Relaxed structures from a DFT study of an As vacancy near the interface of HfO2 on Ga-terminated GaAs(001)

They can include metastable forms and reference structures, such as a clean host or a free molecule. Learned potentials proposed many of the starting structures, and made any amorphous part.

A periodic cell (As39Ga48H2Hf38O87, charge +1), relaxed in r2SCAN:
214
Lattice="11.3358 0 0 0 11.3358 0 0.2078 -0.655 27.7449" pbc="T T T"
Ga 8.308 0.354 0.24
Ga 5.53 8.315 0.235
Ga 3.369 10.86 0.191
Ga 5.915 2.68 0.434
Ga 11.052 3.05 0.364
Ga 2.53 5.551 0.445
Ga 0.402 8.162 0.576
Ga 8.685 5.582 0.779
As 7.201 9.771 1.549
As 4.345 1.28 1.663
As 9.941 1.37 1.759
As 4.225 6.881 1.759
As 1.674 9.825 1.773
As 1.352 4.065 1.875
As 7.16 4.144 1.957
As 10.136 7.032 2.022
Ga 2.908 2.667 3.132
Ga 0.111 11.234 3.091
Ga 5.804 11.17 3.075
Ga 5.713 5.613 3.237
Ga 8.597 8.519 3.179
Ga 8.584 2.697 3.299
Ga 2.932 8.344 3.251
Ga 0.128 5.535 3.375
As 1.526 1.276 4.599
As 7.148 1.252 4.622
As 4.321 4.089 4.61
As 7.185 7.032 4.599
As 4.364 9.818 4.588
As 10.052 9.862 4.607
As 9.978 4.163 4.722
As 1.521 6.967 4.744
Ga 11.251 2.518 5.921
Ga 8.599 -0.113 6.035
Ga 3.14 5.699 5.978
Ga 5.783 8.438 6.019
Ga 2.945 -0.13 6.053
Ga 5.76 2.693 6.051
Ga 8.552 5.609 6.096
Ga 0.068 8.416 6.09
As 9.991 1.277 7.537
As 4.242 1.405 7.453
As 7.157 4.143 7.483
As 10.09 6.899 7.483
As 4.409 7.022 7.53
As 1.51 9.815 7.493
As 7.181 9.826 7.454
Ga 2.71 2.993 8.708
Ga 0.341 5.306 8.704
Ga 5.725 -0.047 8.857
Ga 8.602 2.757 8.932
Ga 2.91 8.394 8.936
Ga 8.605 8.366 8.857
Ga 0.112 -0.113 8.954
Ga 5.771 5.554 8.952
As 1.582 1.394 10.216
As 1.498 6.857 10.229
As 7.168 1.3 10.297
As 4.277 4.138 10.266
As 10.088 4.187 10.256
As 7.186 7.025 10.314
As 4.377 9.842 10.285
As 9.93 9.808 10.285
Ga 0.194 2.773 11.65
Ga 11.336 8.285 11.562
Ga 2.978 -0.039 11.679
Ga 5.739 2.721 11.681
Ga 8.632 5.615 11.686
Ga 8.481 -0.172 11.801
Ga 2.91 5.532 11.758
Ga 5.778 8.459 11.767
As 1.508 9.695 12.81
As 10.094 1.331 12.916
As 7.168 4.219 13.076
As 4.341 7.008 13.075
As 4.373 1.369 13.179
As 9.965 7.001 13.168
As 1.522 4.105 13.25
As 7.06 9.798 13.362
Ga 11.189 10.863 14.067
Ga 8.589 2.638 14.235
Ga 2.77 8.31 14.391
Ga 5.584 5.483 14.486
Ga 0.277 5.816 14.49
Ga 5.99 0.313 14.722
Ga 3.251 2.985 14.654
Ga 8.703 8.492 14.71
O 7.559 1.288 14.902
O 9.831 9.94 14.942
O 1.62 6.993 15.056
O 4.294 4.383 15.309
H 3.299 9.305 15.453
O 0.61 -0.17 15.729
O 9.047 2.978 16.023
O 3.13 1.988 16.156
O 5.941 6.077 16.198
O 11.121 5.415 16.254
O 8.206 7.799 16.38
O 5.844 0.786 16.53
O 10.867 8.085 16.496
O 5.458 9.09 16.822
Hf 1.69 0.887 17.038
Hf 7.85 1.456 17.007
Hf 10.498 10.166 16.952
O 0.773 2.735 17.14
Hf 1.367 6.975 17.126
O 3.436 7.242 17.138
O 8.781 -0.202 17.183
O 3.368 -0.24 17.287
Hf 10.414 3.803 17.278
Hf 4.226 5.242 17.266
Hf 6.401 7.575 17.497
O 2.195 5.119 17.617
O 1.639 8.966 17.758
Hf 9.704 7.329 17.92
Hf 3.733 9.226 17.857
Hf 4.583 1.406 18.011
O 11.389 0.26 18.186
O 4.078 3.473 18.276
O 9.251 5.303 18.293
O 9.207 2.314 18.541
O 6.595 2.042 18.599
O 5.321 6.092 18.718
O 10.293 9.153 18.753
Hf 1.971 3.541 18.857
O 0.188 6.916 18.872
O 7.894 7.825 18.921
O 2.473 1.531 18.976
O 11.266 3.868 19.189
O 4.946 0.104 19.446
O 5.007 8.502 19.354
Hf 0.874 8.961 19.666
Hf 10.593 1.124 19.838
O 2.538 7.329 20.043
O 2.729 10.062 20.012
Hf 9.624 4.712 20.184
Hf 7.658 2.124 20.301
O 8.824 0.448 20.423
O 2.278 4.588 20.575
Hf 4.511 6.766 20.552
O 0.221 10.733 20.66
O 7.714 4.123 20.836
Hf 4.875 10.01 20.818
Hf 7.924 8.062 20.867
O 0.8 1.871 21.049
Hf 2.322 0.435 21.114
O 9.727 2.748 21.07
O 9.267 6.546 21.093
O 5.031 4.763 21.299
O 6.769 9.699 21.333
O 6.441 6.814 21.354
O 11.15 5.085 21.541
Hf 1.446 6.386 21.485
O 0.451 8.173 21.52
O 9.253 9.405 21.636
O 3.505 2.172 21.708
O 6.756 1.185 21.834
O 4.374 8.346 21.976
O 4.123 -0.103 22.211
Hf 3.396 4.06 22.223
Hf 8.081 -0.364 22.284
Hf 11.259 3.119 22.444
Hf 6.68 4.966 22.421
O 3.221 6.216 22.43
Hf 11.077 9.863 22.625
O 1.614 10.766 22.747
Hf 10.039 6.317 23.081
O 9.915 0.205 23.151
O 1.634 3.887 23.22
O 7.982 6.267 23.333
Hf 4.707 1.458 23.395
O 9.908 4.247 23.548
O 0.686 6.422 23.529
O 6.362 3.081 23.584
O 10.111 8.32 23.735
Hf 4.162 7.645 23.859
O 0.339 1.981 24.032
O 5.566 5.66 24.049
O 7.692 10.288 24.113
O 3.907 3.418 24.195
O 2.987 1.117 24.525
O 2.294 8.302 24.53
O 4.356 9.768 24.468
O 6.057 8.017 24.555
Hf 2.422 10.392 24.687
O 5.904 0.721 24.846
O 11.498 10.228 24.779
Hf 10.553 0.711 25.138
Hf 1.922 2.927 25.078
O 3.344 6.129 25.24
O 9.137 2.164 25.315
Hf 7.131 2.369 25.322
O 9.62 6.296 25.3
Hf 7.397 6.544 25.282
Hf 6.187 9.867 25.302
Hf 1.399 6.581 25.411
O 7.759 4.413 25.531
Hf 9.856 4.262 25.568
O 0.613 4.579 25.593
Hf 9.896 8.795 25.631
Hf 4.757 4.7 25.677
O 7.982 8.361 26.142
O 0.513 1.793 26.463
O 9.585 10.676 26.487
O 11.422 7.92 26.564
O 2.458 10.61 26.621
O 5.741 3.07 26.657
O 3.105 3.877 26.662
O 5.854 6.247 26.698
O 7.304 0.91 27.229
O 5.093 9.267 27.191
H 8.21 5.925 27.536
O 1.784 6.316 27.53
O 10.023 3.732 27.588

A periodic cell (As39Ga48H2Hf38O87, charge +1), relaxed in r2SCAN:
214
Lattice="11.3358 0 0 0 11.3358 0 0.2078 -0.655 27.7449" pbc="T T T"
Ga 8.307 0.326 0.237
Ga 3.364 10.806 0.23
Ga 5.516 8.283 0.251
Ga 5.913 2.646 0.435
Ga 11.074 3.033 0.368
Ga 2.529 5.514 0.458
Ga 0.409 8.126 0.589
Ga 8.693 5.548 0.799
As 7.204 9.735 1.544
As 4.344 1.247 1.667
As 9.961 1.337 1.738
As 4.217 6.839 1.775
As 1.698 9.731 1.832
As 1.356 4.041 1.901
As 7.146 4.116 1.96
As 10.152 6.996 2.041
Ga 5.8 11.126 3.066
Ga 0.124 11.186 3.064
Ga 2.948 2.663 3.151
Ga 8.601 8.485 3.175
Ga 8.592 2.667 3.264
Ga 5.679 5.561 3.265
Ga 0.171 5.543 3.42
Ga 2.914 8.208 3.352
As 1.537 1.235 4.564
As 7.18 1.205 4.583
As 7.166 7.008 4.584
As 4.359 9.769 4.581
As 10.072 9.824 4.593
As 4.287 4.091 4.662
As 9.967 4.154 4.697
As 1.607 6.774 4.928
Ga 11.184 2.425 5.8
Ga 5.78 2.66 5.963
Ga 0.14 8.386 6.036
Ga 5.733 8.366 6.024
Ga 2.956 11.177 6.031
Ga 8.6 11.176 6.017
Ga 8.497 5.561 6.069
Ga 2.894 5.16 6.473
As 4.319 1.354 7.395
As 9.943 7.04 7.399
As 7.129 9.824 7.424
As 9.974 1.273 7.51
As 7.105 4.143 7.472
As 4.343 6.938 7.482
As 1.505 9.823 7.481
Ga 2.92 3.119 8.47
Ga 5.737 -0.044 8.84
Ga 0.141 -0.057 8.932
Ga 8.562 2.764 8.872
Ga 2.958 8.413 8.866
Ga 8.547 8.471 8.866
Ga 5.776 5.636 8.951
Ga 11.194 5.809 9.03
As 1.636 1.548 10.062
As 4.314 4.175 10.246
As 7.168 1.318 10.285
As 9.999 4.173 10.305
As 1.539 6.949 10.265
As 7.196 7.074 10.329
As 4.366 9.872 10.267
As 9.95 9.866 10.271
Ga 2.966 0.06 11.591
Ga 0.251 2.811 11.614
Ga 11.342 8.372 11.593
Ga 5.749 2.761 11.661
Ga 8.595 5.66 11.739
Ga 8.489 -0.135 11.788
Ga 2.914 5.513 11.753
Ga 5.763 8.499 11.753
As 1.524 9.792 12.8
As 10.111 1.384 12.879
As 4.332 7.03 13.042
As 4.37 1.418 13.147
As 7.157 4.24 13.102
As 9.971 7.055 13.174
As 1.511 4.145 13.26
As 7.056 9.831 13.343
Ga 11.168 10.909 14.057
Ga 8.607 2.664 14.237
Ga 2.786 8.353 14.365
Ga 5.577 5.531 14.485
Ga 0.276 5.879 14.511
Ga 3.263 3.024 14.643
Ga 6.004 0.363 14.67
Ga 8.686 8.535 14.712
O 7.603 1.286 14.884
O 9.813 9.984 14.934
O 1.646 7.034 15.057
O 4.292 4.428 15.299
H 3.356 9.329 15.412
O 0.576 -0.123 15.72
O 9.044 3 16.031
O 3.127 2.043 16.149
O 5.948 6.121 16.192
O 11.099 5.468 16.262
O 8.218 7.836 16.381
O 5.825 0.87 16.463
O 10.907 8.142 16.487
O 5.493 9.149 16.85
Hf 1.661 0.939 17.012
Hf 7.835 1.477 17.008
Hf 10.482 10.203 16.95
O 0.777 2.792 17.108
Hf 1.429 7.042 17.134
O 3.329 -0.2 17.169
O 8.756 -0.178 17.189
O 3.493 7.293 17.176
Hf 10.412 3.841 17.277
Hf 4.237 5.272 17.265
Hf 6.39 7.602 17.521
O 2.208 5.161 17.621
O 1.696 9.008 17.787
Hf 9.732 7.345 17.889
Hf 3.793 9.351 17.908
Hf 4.556 1.394 17.958
O 11.372 0.307 18.176
O 4.081 3.484 18.258
O 9.271 5.326 18.305
O 6.552 1.972 18.63
O 9.168 2.347 18.555
O 5.351 6.062 18.726
O 10.303 9.175 18.742
Hf 1.991 3.563 18.844
O 2.483 1.541 18.946
O 0.216 6.953 18.855
O 7.92 7.815 18.914
O 4.915 -0.157 19.193
O 11.268 3.852 19.188
O 5.044 8.45 19.369
Hf 0.881 8.962 19.669
Hf 10.597 1.143 19.848
O 2.724 10.062 20.041
O 2.545 7.322 20.064
Hf 9.626 4.706 20.19
Hf 7.657 2.123 20.298
O 8.833 0.454 20.429
Hf 4.521 6.747 20.547
O 2.287 4.587 20.576
O 0.225 10.743 20.668
O 7.716 4.118 20.835
Hf 4.885 9.984 20.811
Hf 7.929 8.047 20.86
O 0.802 1.872 21.058
O 9.732 2.749 21.084
O 9.271 6.535 21.107
Hf 2.294 0.414 21.154
O 5.038 4.745 21.31
O 6.779 9.691 21.313
O 6.449 6.8 21.364
O 11.157 5.081 21.544
Hf 1.456 6.385 21.5
O 0.456 8.172 21.527
O 9.257 9.395 21.633
O 3.488 2.163 21.713
O 6.733 1.161 21.807
O 4.383 8.342 21.971
O 4.146 -0.09 22.16
Hf 3.4 4.049 22.23
Hf 8.08 -0.376 22.276
Hf 6.686 4.956 22.431
O 3.231 6.207 22.443
Hf 11.265 3.12 22.454
Hf 11.073 9.847 22.634
O 1.622 10.738 22.769
Hf 10.041 6.307 23.092
O 9.906 0.182 23.168
O 1.641 3.884 23.232
O 7.985 6.257 23.348
Hf 4.717 1.449 23.397
O 0.687 6.419 23.541
O 6.378 3.053 23.58
O 9.913 4.24 23.56
O 10.106 8.313 23.74
Hf 4.157 7.635 23.861
O 0.343 1.962 24.029
O 5.576 5.633 24.061
O 7.654 10.27 24.09
O 3.919 3.395 24.197
O 2.991 1.092 24.526
O 2.302 8.286 24.549
O 4.353 9.771 24.456
O 6.04 7.997 24.58
Hf 2.416 10.373 24.726
O 11.503 10.21 24.79
O 5.9 0.713 24.852
Hf 10.557 0.697 25.145
Hf 1.928 2.905 25.083
O 3.351 6.112 25.244
O 9.145 2.151 25.324
Hf 7.137 2.354 25.329
O 9.626 6.287 25.311
Hf 7.395 6.53 25.294
Hf 6.177 9.856 25.308
Hf 1.406 6.555 25.426
O 7.762 4.397 25.538
Hf 9.857 4.251 25.583
O 0.615 4.559 25.598
Hf 9.906 8.769 25.643
Hf 4.76 4.683 25.69
O 7.987 8.349 26.138
O 0.529 1.775 26.462
O 9.579 10.655 26.478
O 11.434 7.9 26.578
O 5.743 3.049 26.662
O 3.104 3.852 26.662
O 5.859 6.218 26.713
O 2.457 10.571 26.658
O 7.302 0.879 27.224
O 5.081 9.23 27.2
H 8.239 5.901 27.548
O 1.785 6.279 27.535
O 10.032 3.706 27.596

A periodic cell (As39Ga48H2Hf38O87, charge +3), relaxed in r2SCAN:
214
Lattice="11.3358 0 0 0 11.3358 0 0.2078 -0.655 27.7449" pbc="T T T"
Ga 8.311 0.387 0.243
Ga 5.53 8.333 0.213
Ga 3.376 10.888 0.196
Ga 5.914 2.715 0.443
Ga 11.054 3.08 0.36
Ga 2.506 5.567 0.436
Ga 0.405 8.217 0.579
Ga 8.683 5.614 0.766
As 7.194 9.803 1.533
As 4.333 1.317 1.671
As 4.207 6.905 1.735
As 9.949 1.407 1.767
As 1.661 9.905 1.796
As 1.345 4.09 1.888
As 7.177 4.171 1.962
As 10.135 7.068 2.011
Ga 8.602 8.57 3.148
Ga 5.799 11.199 3.051
Ga 0.141 0.028 3.175
Ga 2.869 2.658 3.163
Ga 5.709 5.644 3.195
Ga 2.92 8.38 3.214
Ga 8.617 2.733 3.313
Ga 0.084 5.546 3.371
As 7.153 7.088 4.543
As 7.161 1.272 4.595
As 4.334 4.102 4.58
As 4.342 9.853 4.559
As 10.057 9.91 4.586
As 1.5 7.006 4.701
As 1.439 1.486 4.768
As 9.986 4.167 4.752
Ga 3.214 5.807 5.835
Ga 2.872 -0.101 5.984
Ga 8.647 -0.043 6.024
Ga 5.809 2.739 6.017
Ga 8.521 5.658 6
Ga 5.788 8.495 5.997
Ga 0.048 8.448 6.062
Ga 0.126 3.092 6.421
As 4.396 1.252 7.363
As 10.011 6.951 7.415
As 7.243 9.831 7.417
As 10.039 1.361 7.487
As 7.203 4.147 7.452
As 4.43 7.04 7.488
As 1.507 9.818 7.467
Ga 0.139 5.163 8.419
Ga 8.595 8.357 8.837
Ga 5.789 -0.155 8.855
Ga 11.384 -0.133 8.901
Ga 5.812 5.558 8.896
Ga 2.88 8.348 8.917
Ga 8.583 2.69 8.954
Ga 3.218 2.45 9.056
As 1.435 6.703 10.036
As 10.056 4.165 10.219
As 7.156 1.249 10.314
As 1.526 1.286 10.272
As 4.366 4.154 10.294
As 7.189 7.005 10.299
As 4.359 9.786 10.263
As 9.929 9.779 10.27
Ga 11.355 8.181 11.486
Ga 0.178 2.793 11.649
Ga 2.96 -0.133 11.723
Ga 2.842 5.509 11.708
Ga 8.628 5.574 11.685
Ga 8.489 -0.212 11.821
Ga 5.772 2.7 11.751
Ga 5.769 8.425 11.758
As 1.493 9.581 12.79
As 10.114 1.295 12.892
As 4.318 6.952 13.004
As 7.194 4.197 13.109
As 9.972 6.974 13.138
As 4.356 1.323 13.174
As 1.515 4.103 13.229
As 7.059 9.758 13.345
Ga 11.192 10.801 14.065
Ga 8.617 2.586 14.26
Ga 2.808 8.259 14.412
Ga 5.579 5.487 14.498
Ga 0.277 5.83 14.543
Ga 5.996 0.293 14.732
Ga 3.254 2.993 14.669
Ga 8.714 8.456 14.75
O 7.586 1.223 14.884
O 9.811 9.92 14.925
O 1.65 6.966 15.08
O 4.289 4.388 15.29
H 3.405 9.309 15.36
O 0.593 -0.183 15.709
O 9.037 2.945 16.032
O 3.119 2 16.144
O 5.919 6.11 16.186
O 11.09 5.409 16.258
O 8.201 7.782 16.39
O 5.822 0.833 16.492
O 10.883 8.09 16.492
O 5.469 9.135 16.862
Hf 1.652 0.9 17.023
Hf 7.836 1.436 17.033
Hf 10.483 10.165 16.969
O 0.777 2.757 17.112
O 3.329 -0.225 17.176
O 8.752 -0.227 17.176
Hf 1.412 7.014 17.175
O 3.474 7.281 17.176
Hf 10.402 3.792 17.294
Hf 4.223 5.252 17.277
Hf 6.363 7.59 17.541
O 2.198 5.136 17.634
O 1.672 8.996 17.784
Hf 9.71 7.318 17.921
Hf 3.771 9.334 17.945
Hf 4.552 1.371 17.987
O 11.357 0.285 18.169
O 4.07 3.46 18.255
O 9.262 5.298 18.303
O 9.172 2.31 18.542
O 6.554 1.953 18.641
O 5.331 6.049 18.724
O 10.297 9.154 18.75
Hf 1.981 3.539 18.864
O 0.198 6.925 18.87
O 7.901 7.818 18.919
O 2.48 1.513 18.95
O 4.913 -0.168 19.212
O 11.26 3.83 19.19
O 5.05 8.44 19.379
Hf 0.88 8.96 19.686
Hf 10.59 1.13 19.855
O 2.722 10.055 20.032
O 2.532 7.328 20.05
Hf 9.62 4.705 20.198
Hf 7.651 2.119 20.318
O 8.824 0.448 20.435
O 2.288 4.59 20.571
Hf 4.511 6.74 20.56
O 0.224 10.741 20.662
O 7.714 4.119 20.84
Hf 4.886 9.976 20.835
Hf 7.919 8.051 20.872
O 0.805 1.878 21.049
Hf 2.3 0.422 21.146
O 9.726 2.743 21.078
O 9.269 6.544 21.092
O 5.036 4.744 21.31
O 6.437 6.801 21.36
O 6.771 9.688 21.358
O 11.155 5.083 21.538
Hf 1.449 6.384 21.498
O 0.445 8.171 21.531
O 9.251 9.4 21.641
O 3.489 2.169 21.707
O 6.731 1.163 21.823
O 4.364 8.341 21.971
O 4.141 -0.084 22.163
Hf 3.396 4.053 22.232
Hf 8.085 -0.37 22.295
Hf 6.682 4.961 22.433
O 3.227 6.21 22.436
Hf 11.261 3.122 22.452
Hf 11.069 9.858 22.64
O 1.618 10.749 22.76
Hf 10.039 6.326 23.084
O 9.917 0.208 23.152
O 1.633 3.895 23.226
O 7.982 6.276 23.333
Hf 4.716 1.459 23.398
O 9.909 4.255 23.546
O 0.685 6.427 23.535
O 6.367 3.07 23.581
O 10.109 8.325 23.747
Hf 4.153 7.646 23.864
O 0.345 1.981 24.035
O 5.568 5.657 24.057
O 7.706 10.288 24.129
O 3.911 3.415 24.202
O 2.989 1.113 24.516
O 2.292 8.307 24.543
O 4.35 9.783 24.451
O 6.046 8.02 24.556
Hf 2.415 10.394 24.707
O 11.492 10.235 24.787
O 5.907 0.724 24.853
Hf 10.552 0.72 25.143
Hf 1.923 2.93 25.082
O 3.336 6.134 25.245
O 9.138 2.173 25.317
Hf 7.133 2.378 25.332
O 9.618 6.301 25.304
Hf 7.394 6.548 25.28
Hf 6.181 9.872 25.297
Hf 1.389 6.591 25.419
O 7.758 4.419 25.534
Hf 9.858 4.269 25.566
O 0.615 4.587 25.602
Hf 9.88 8.809 25.64
Hf 4.749 4.709 25.683
O 7.968 8.365 26.154
O 0.511 1.808 26.467
O 9.582 10.692 26.5
O 11.411 7.942 26.572
O 2.452 10.624 26.638
O 5.735 3.087 26.664
O 3.096 3.885 26.67
O 5.849 6.257 26.701
O 7.31 0.949 27.25
O 5.093 9.292 27.192
H 8.19 5.955 27.541
O 1.782 6.356 27.547
O 10.02 3.759 27.593

A periodic cell (As39Ga48H2Hf38O87, charge +3), relaxed in r2SCAN:
214
Lattice="11.3358 0 0 0 11.3358 0 0.2078 -0.655 27.7449" pbc="T T T"
Ga 8.338 0.366 0.246
Ga 5.555 8.312 0.213
Ga 3.401 10.866 0.186
Ga 11.081 3.057 0.356
Ga 2.538 5.529 0.433
Ga 5.964 2.696 0.455
Ga 0.429 8.16 0.583
Ga 8.712 5.58 0.782
As 7.233 9.768 1.53
As 4.38 1.287 1.657
As 4.247 6.863 1.731
As 9.976 1.388 1.771
As 1.696 9.842 1.772
As 1.369 4.063 1.89
As 7.247 4.126 2.009
As 10.17 7.015 2.037
Ga 5.848 11.174 3.045
Ga 0.151 -0.056 3.107
Ga 2.918 2.63 3.126
Ga 5.749 5.607 3.199
Ga 2.954 8.335 3.206
Ga 8.625 8.52 3.153
Ga 8.716 2.72 3.389
Ga 0.116 5.496 3.41
As 4.411 9.782 4.529
As 1.537 1.306 4.636
As 7.196 1.258 4.597
As 4.358 4.075 4.567
As 7.219 7.018 4.566
As 10.07 9.881 4.579
As 1.53 6.979 4.716
As 10.178 4.068 4.901
Ga 3.239 5.769 5.843
Ga 8.662 -0.061 6.025
Ga 5.785 2.677 6.015
Ga 8.571 5.544 6.024
Ga 5.833 8.446 5.994
Ga 2.985 11.175 5.956
Ga 0.105 8.471 6.053
Ga 0.472 2.754 6.402
As 4.299 1.315 7.378
As 9.923 7.065 7.386
As 7.179 9.89 7.414
As 10.075 1.33 7.481
As 7.153 4.141 7.453
As 4.431 7.041 7.486
As 1.507 9.863 7.463
Ga 2.564 2.771 8.413
Ga 5.714 -0.06 8.833
Ga 8.574 2.696 8.876
Ga 5.721 5.523 8.936
Ga 2.913 8.434 8.87
Ga 8.488 8.433 8.859
Ga 11.369 -0.124 8.97
Ga 11.122 5.798 9.029
As 4.125 4.061 10.071
As 1.548 1.36 10.175
As 1.518 6.92 10.225
As 7.133 1.297 10.278
As 9.964 4.133 10.31
As 7.129 7.005 10.296
As 4.355 9.84 10.262
As 9.874 9.801 10.296
Ga 5.632 2.738 11.606
Ga 0.205 2.763 11.644
Ga 11.311 8.306 11.605
Ga 2.936 -0.047 11.668
Ga 2.887 5.455 11.699
Ga 8.54 5.601 11.739
Ga 8.436 -0.164 11.82
Ga 5.738 8.451 11.757
As 1.481 9.709 12.826
As 10.059 1.349 12.889
As 4.288 6.97 12.992
As 4.329 1.372 13.139
As 7.067 4.192 13.063
As 1.49 4.122 13.224
As 9.925 6.997 13.166
As 7.021 9.789 13.346
Ga 11.138 10.875 14.08
Ga 8.544 2.636 14.247
Ga 2.777 8.29 14.394
Ga 5.538 5.514 14.496
Ga 0.252 5.851 14.54
Ga 5.966 0.332 14.714
Ga 3.223 3.014 14.664
Ga 8.679 8.488 14.756
O 7.572 1.233 14.875
O 9.784 9.946 14.93
O 1.622 6.997 15.065
O 4.249 4.416 15.289
H 3.416 9.302 15.356
O 0.553 -0.152 15.723
O 8.991 2.989 16.02
O 3.097 2.005 16.127
O 5.903 6.123 16.184
O 11.077 5.422 16.256
O 8.182 7.805 16.397
O 5.798 0.864 16.478
O 10.866 8.107 16.492
O 5.456 9.147 16.868
Hf 1.639 0.912 17.023
Hf 7.817 1.455 17.026
Hf 10.461 10.178 16.975
O 0.756 2.765 17.104
O 3.316 -0.217 17.174
O 8.733 -0.207 17.179
Hf 1.399 7.027 17.165
O 3.46 7.29 17.178
Hf 10.382 3.8 17.287
Hf 4.207 5.264 17.276
Hf 6.349 7.6 17.546
O 2.182 5.147 17.627
O 1.66 9.005 17.784
Hf 9.698 7.327 17.92
Hf 3.758 9.345 17.949
Hf 4.538 1.378 17.987
O 11.349 0.288 18.178
O 4.057 3.467 18.245
O 9.255 5.306 18.305
O 9.161 2.32 18.535
O 6.542 1.954 18.641
O 5.323 6.052 18.725
O 10.283 9.16 18.756
O 2.47 1.524 18.943
Hf 1.969 3.549 18.855
O 0.191 6.936 18.863
O 7.891 7.818 18.924
O 4.9 -0.163 19.211
O 11.253 3.838 19.184
O 5.045 8.442 19.379
Hf 0.87 8.959 19.685
Hf 10.589 1.13 19.86
O 2.716 10.053 20.029
O 2.531 7.326 20.054
Hf 9.621 4.707 20.197
Hf 7.646 2.119 20.314
O 8.819 0.451 20.433
O 2.288 4.589 20.567
Hf 4.511 6.739 20.56
O 0.219 10.739 20.667
O 7.715 4.118 20.836
Hf 4.888 9.975 20.834
Hf 7.92 8.048 20.876
Hf 2.3 0.416 21.149
O 0.806 1.875 21.05
O 9.728 2.744 21.078
O 9.273 6.544 21.092
O 5.041 4.739 21.307
O 6.437 6.8 21.364
O 6.773 9.69 21.354
O 11.159 5.082 21.539
Hf 1.456 6.383 21.503
O 0.443 8.164 21.532
O 9.252 9.398 21.645
O 3.497 2.16 21.698
O 6.726 1.165 21.824
O 4.367 8.34 21.973
O 4.143 -0.091 22.165
Hf 3.4 4.043 22.221
Hf 8.088 -0.37 22.292
Hf 6.687 4.957 22.431
O 3.237 6.204 22.436
Hf 11.265 3.12 22.453
Hf 11.072 9.851 22.642
O 1.623 10.739 22.76
Hf 10.048 6.322 23.084
O 9.924 0.202 23.154
O 1.643 3.886 23.223
O 7.993 6.267 23.33
Hf 4.732 1.454 23.392
O 9.918 4.25 23.55
O 0.695 6.422 23.539
O 6.384 3.068 23.588
O 10.111 8.319 23.748
Hf 4.169 7.636 23.864
O 0.352 1.971 24.03
O 5.581 5.654 24.056
O 7.707 10.296 24.126
O 3.927 3.405 24.191
O 2.999 1.104 24.509
O 4.365 9.775 24.451
O 6.065 8.016 24.552
O 2.312 8.293 24.55
Hf 2.43 10.383 24.704
O 11.505 10.219 24.787
O 5.912 0.724 24.857
Hf 10.565 0.707 25.141
Hf 1.938 2.912 25.074
O 3.358 6.116 25.245
O 9.154 2.164 25.32
Hf 7.149 2.369 25.335
O 9.629 6.296 25.307
Hf 7.409 6.542 25.276
Hf 6.194 9.867 25.297
Hf 1.412 6.569 25.42
O 7.773 4.413 25.534
Hf 9.871 4.262 25.569
O 0.629 4.572 25.599
Hf 9.906 8.787 25.648
Hf 4.772 4.691 25.677
O 7.987 8.357 26.151
O 0.533 1.786 26.462
O 9.608 10.673 26.504
O 11.433 7.908 26.58
O 2.475 10.617 26.635
O 5.772 3.081 26.686
O 3.12 3.856 26.66
O 5.87 6.243 26.696
O 7.337 0.924 27.245
O 5.115 9.269 27.191
O 1.809 6.312 27.543
O 10.046 3.734 27.591
H 8.211 5.925 27.566
